DFT-PBEsol run on NaAuBaTeSe (space group P2) finished: static k value = 12.3
DFT-PBEsol run on CaMg5P4 (space group P-3m1, #164), +2.4% biaxial strain in (0001), no Poisson relaxation finished: static k value = 20.9
DFT-PBEsol run on Ca2H2O2ClBr (space group P3m1, #156) finished: static k value = 7.5
DFT-PBEsol run on BaCaGa4O8 (space group Imm2), at 20 GPa finished: static k value = 9.6
DFT-r2SCAN run on Li2PtO3 (space group C2/m, #12) finished: static k value = 17.8
DFT-PBEsol run on Ba2GaTaO6 (space group Fm-3m, #225) finished: static k value = 27.4
DFT-PBEsol run on AgSbF6 (space group R-3, #148), 12 GPa (remark: doubtful) finished: static k value = 6.4
DFT-r2SCAN run on HgSc2SeTe3 (space group P1, #1) finished: static k value = 14.2
DFT-r2SCAN run on ordered LiMg0.5Hg0.5F3 (space group R3, #146), [0001] axis strained by +3%, remaining dimensions unchanged finished: static k value = 9.3
DFT-PBEsol run on SrCa5O6 (space group C2/m, #12), -1% equibiaxial strain in (001) finished: static k value = 16.7
DFT-PBEsol run on tetragonal BaO2, [001], [110] shear strain component = +3% finished: static k value = 15.9 [experiment: unstrained BaO2 (C11, I4/mmm): static permittivity = 10.7 (at 2 MHz)]
DFT-PBEsol run on NaYSSe (space group R3m, #160) finished: static k value = 13.7